Simulation summary

Formula; Case; Theory; Remark; Hf 4f7/2 binding energy (referenced to the vacuum level of the adsorbate-free surface, calibrated to one measured line) [eV]
aminated monoclinic HfO2(001) (bridging NH2: 3.8 nm⁻², bridging OH: 3.8 nm⁻²); "surface Hf atom (bonded to 5 O and N, and to N of the adsorbate; 1.2 Å below the adsorbate-free surface's top heavy atom) beside intact adsorbed pyridine, adsorbate coverage of 0.95 per nm²"; PBEsol ΔSCF on r2SCAN+rVV10 geometries; "its lab check passed, but had no case like this; the surface is metastable, as it has a lower form; its calibration, in a metal, may not carry over; less sure for a transition metal in a compound"; 20.29